Calculated properties

Task: estimate the HSE06+D3(BJ) result for MoS5Se3W3 [P3m1, trigonal] (remark: without LO-TO splitting).
Answer: highest Γ-point phonon frequency 497 cm-1

Q: What does PBEsol give for BeHgZnS3 [Imm2] (+0.75% biaxial strain in the (100) plane) (remark: without LO-TO splitting)?
A: The highest Γ-point phonon frequency is 535 cm-1.